DFT results

LAK on r2SCAN geometries run on amorphous oxide of In and Ga in the atomic ratio 1:2, Ga atom (neighbours O at 1.80, 1.92 and 1.93 Å; H at 1.53 Å; nearest metal Ga at 2.89 Å; 1.53 Å from the defect) at an O vacancy holding two H (charge +2; as one H on metal and a hydroxyl; the missing O was bonded to 2 In and 1 Ga; nearest metals Ga at 1.9 Å, In at 2.3 Å, In at 2.4 Å, In at 3.4 Å and Ga at 3.5 Å) (remark: such values missed their lab check; a learned potential made the glass; includes a lasting rearrangement of the glass) finished: C_Q(⁷¹Ga) = 35.0 MHz, electric field gradient asymmetry parameter = 0.88
DFT (r2SCAN) run on amorphous Ga-Zn oxide (Ga:Zn = 1:1), Ga atom (bonded to 5 O; 3.86 Å from the defect) at an O vacancy (charge +2; the missing O was bonded to 2 Ga and 1 Zn; nearest metals Zn at 1.8 Å, Ga at 2.0 Å, Ga at 2.4 Å, Ga at 3.0 Å and Zn at 3.2 Å) (remark: such values missed their lab check; a learned potential made the glass) finished: C_Q(⁷¹Ga) = 17.8 MHz, electric field gradient asymmetry parameter = 0.27
DFT (r2SCAN) run on amorphous Ga-Zn oxide (Ga:Zn = 5:1), Ga atom (bonded to 4 O; 3.95 Å from the defect) at an O vacancy (charge 0; the missing O was bonded to 3 Ga; nearest metals Ga at 1.5 Å, Ga at 1.5 Å, Ga at 2.0 Å, Ga at 3.2 Å and Zn at 3.3 Å) (remark: such values missed their lab check; a learned potential made the glass) finished: C_Q(⁷¹Ga) = -22.2 MHz, electric field gradient asymmetry parameter = 0.81
DFT (r2SCAN) run on a-InGaZnO (In:Ga:Zn = 1:4:1), Ga atom (bonded to 4 O; to 5 O without the defect; 2.97 Å from the defect) at interstitial H (charge +1; as a hydroxyl; nearest metals Ga at 2.4 Å, In at 2.8 Å, Ga at 2.8 Å, Ga at 3.0 Å and In at 3.1 Å) (remark: such values missed their lab check; a learned potential made the glass; the sign means little, as η is near 1) finished: C_Q(⁷¹Ga) = 14.9 MHz, electric field gradient asymmetry parameter = 0.90
LAK on r2SCAN geometries run on amorphous oxide of Ga and Zn in the atomic ratio 1:5, Ga atom (bonded to 4 O; to 5 O without the defect; 3.40 Å from the defect) at interstitial H (charge +1; as a hydroxyl; nearest metals Zn at 2.6 Å, Zn at 2.6 Å, Zn at 2.7 Å, Zn at 3.1 Å and Ga at 3.4 Å) (remark: such values missed their lab check; a learned potential made the glass; includes a lasting rearrangement of the glass) finished: C_Q(⁷¹Ga) = 14.2 MHz
LAK on r2SCAN geometries run on a-InGaZnO (In:Ga:Zn = 2:1:1), Ga atom (bonded to 4 O; 3.46 Å from the defect) at an O vacancy (charge +2; the missing O was bonded to 3 In and 1 Zn; nearest metals In at 2.2 Å, In at 2.4 Å, In at 2.4 Å, Zn at 2.9 Å and Ga at 3.5 Å) (remark: such values missed their lab check; a learned potential made the glass; includes a lasting rearrangement of the glass) finished: C_Q(⁷¹Ga) = 18.4 MHz
LAK on r2SCAN geometries run on amorphous oxide of In and Ga in the atomic ratio 1:5, Ga atom (bonded to 4 O at 1.83 to 1.91 Å), no defects, quench #4 (remark: such values missed their lab check; a learned potential made the glass) finished: C_Q(⁷¹Ga) = -18.3 MHz
LAK on r2SCAN geometries run on amorphous Ga2O3, Ga atom (bonded to 4 O at 1.81 to 1.86 Å), no defects, quench #7 (remark: such values missed their lab check; a learned potential made the glass) finished: C_Q(⁷¹Ga) = 16.7 MHz
LAK on r2SCAN geometries run on a-InGaZnO (In:Ga:Zn = 1:2:1), Ga atom (bonded to 4 O; 3.54 Å from the defect) at an O vacancy (charge +2; the missing O was bonded to 1 In, 2 Ga and 1 Zn; nearest metals In at 2.2 Å, Ga at 2.3 Å, Ga at 2.3 Å, Zn at 2.4 Å and Ga at 3.2 Å) (remark: such values missed their lab check; a learned potential made the glass; includes a lasting rearrangement of the glass) finished: C_Q(⁷¹Ga) = 15.1 MHz
DFT (r2SCAN) run on amorphous In-Ga-Zn oxide (In:Ga:Zn = 2:3:1), Ga atom (bonded to 4 O; to 5 O without the defect; 2.17 Å from the defect) at an O vacancy (charge +2; the missing O was bonded to 1 In and 2 Ga; nearest metals Ga at 2.2 Å, In at 2.2 Å, Ga at 2.8 Å, Zn at 3.0 Å and In at 3.1 Å) (remark: such values missed their lab check; a learned potential made the glass) finished: C_Q(⁷¹Ga) = 24.2 MHz, electric field gradient asymmetry parameter = 0.44
HSE06 on r2SCAN geometries run on amorphous Ga-Zn oxide (Ga:Zn = 2:1), Ga atom (bonded to 4 O; 3.43 Å from the defect) at an O vacancy (charge 0; the missing O was bonded to 2 Ga and 2 Zn; nearest metals Ga at 1.6 Å, Ga at 1.8 Å, Zn at 2.5 Å, Zn at 2.6 Å and Zn at 2.8 Å) (remark: such values missed their lab check; a learned potential made the glass) finished: C_Q(⁷¹Ga) = 10.8 MHz
DFT (r2SCAN) run on amorphous In-Ga-Zn oxide (In:Ga:Zn = 3:2:1), Ga atom (bonded to 4 O; 3.84 Å from the defect) at an O vacancy with one H 2.9 Å away (charge -1; as H on metal; the missing O was bonded to 1 In, 1 Ga and 2 Zn; the metals nearest to the vacant site are Ga at 1.7 Å, In at 1.9 Å, Zn at 2.2 Å, Zn at 2.3 Å and In at 3.6 Å) (remark: such values missed their lab check; a learned potential made the glass; it may ionize in a larger cell; metals trap two of the electrons, and in HSE06 such forms are almost never as stable as charge +1) finished: C_Q(⁷¹Ga) = 13.1 MHz, electric field gradient asymmetry parameter = 0.10
LAK on r2SCAN geometries run on a-InGaZnO (In:Ga:Zn = 1:1:2), Ga atom (bonded to 4 O at 1.81 to 1.87 Å), no defects, quench #7 (remark: such values missed their lab check; a learned potential made the glass) finished: C_Q(⁷¹Ga) = 18.9 MHz
LAK on r2SCAN geometries run on amorphous oxide of In and Ga in the atomic ratio 2:1, Ga atom (bonded to 5 O; 3.49 Å from the defect) at an O vacancy holding one H (charge +1; as H on metal; the missing O was bonded to 2 In and 1 Ga; nearest metals Ga at 1.9 Å, In at 2.3 Å, In at 2.6 Å, In at 3.2 Å and In at 3.4 Å) (remark: such values missed their lab check; a learned potential made the glass) finished: C_Q(⁷¹Ga) = -9.8 MHz
DFT (r2SCAN) run on amorphous InGaZnO4 of low density (5.24 g/cm³), Ga atom (bonded to 4 O; 3.99 Å from the defect) at an O vacancy with one H 2.8 Å away (charge -1; as H on metal; the missing O was bonded to 2 Ga and 2 Zn; the metals nearest to the vacant site are Ga at 1.5 Å, Ga at 1.6 Å, Zn at 2.5 Å, Zn at 2.8 Å and Ga at 3.6 Å) (remark: such values missed their lab check; a learned potential made the glass; metals trap two of the electrons, and in HSE06 such forms are almost never as stable as charge +1) finished: C_Q(⁷¹Ga) = 20.3 MHz, electric field gradient asymmetry parameter = 0.75
LAK on r2SCAN geometries run on amorphous oxide of In and Ga in the atomic ratio 1:1, Ga atom (bonded to 4 O; to 5 O without the defect; 2.41 Å from the defect) at an O vacancy (charge +2; the missing O was bonded to 3 In and 1 Ga; nearest metals In at 2.3 Å, Ga at 2.4 Å, In at 2.6 Å, In at 2.8 Å and In at 3.8 Å) (remark: such values missed their lab check; a learned potential made the glass) finished: C_Q(⁷¹Ga) = 23.9 MHz
DFT (r2SCAN) run on a-InGaZnO (In:Ga:Zn = 1:3:6), Ga atom (bonded to 4 O; 3.13 Å from the defect) at interstitial H (charge +1; as a hydroxyl; nearest metals Zn at 2.5 Å, Zn at 2.5 Å, Zn at 2.6 Å, Ga at 3.1 Å and In at 3.6 Å) (remark: such values missed their lab check; a learned potential made the glass; includes a lasting rearrangement of the glass) finished: C_Q(⁷¹Ga) = 21.1 MHz, electric field gradient asymmetry parameter = 0.41
LAK on r2SCAN geometries run on a-InGaZnO (In:Ga:Zn = 2:1:3), Ga atom (bonded to 4 O at 1.82 to 1.89 Å), no defects, quench #6 (remark: such values missed their lab check; a learned potential made the glass) finished: C_Q(⁷¹Ga) = 14.7 MHz
HSE06 on r2SCAN geometries run on a-InGaZnO (In:Ga:Zn = 1:3:2), Ga atom (bonded to 5 O; 2.30 Å from the defect) at an O vacancy holding two H (charge 0; as two H on metals; the missing O was bonded to 1 Ga and 3 Zn; nearest metals Zn at 1.7 Å, Zn at 2.0 Å, Ga at 2.3 Å, Zn at 2.9 Å and Ga at 3.2 Å) (remark: such values missed their lab check; a learned potential made the glass) finished: C_Q(⁷¹Ga) = 31.2 MHz
DFT (r2SCAN) run on amorphous oxide of Ga and Zn in the atomic ratio 1:2, Ga atom (neighbours O at 1.84, 1.86 and 1.87 Å; H at 1.66 Å; nearest metal Zn at 2.71 Å; 1.66 Å from the defect) at an O vacancy holding one H (charge +1; as H on metal; the missing O was bonded to 1 Ga and 2 Zn; nearest metals Ga at 1.7 Å, Zn at 1.9 Å, Zn at 3.3 Å, Zn at 3.3 Å and Ga at 3.3 Å) (remark: such values missed their lab check; a learned potential made the glass) finished: C_Q(⁷¹Ga) = -16.5 MHz, electric field gradient asymmetry parameter = 0.83
LAK on r2SCAN geometries run on amorphous oxide of In and Ga in the atomic ratio 3:1, Ga atom (bonded to 4 O at 1.83 to 1.89 Å), no defects, quench #8 (remark: such values missed their lab check; a learned potential made the glass) finished: C_Q(⁷¹Ga) = 25.0 MHz